{"compound": "In3GaAs4", "space_group": "I4/mmm", "system": "-0.8% biaxial strain in the (001) plane", "method": "BEEF-vdW", "density of states within about 0.2 eV of the Fermi level [states/eV per atom]": 0.564}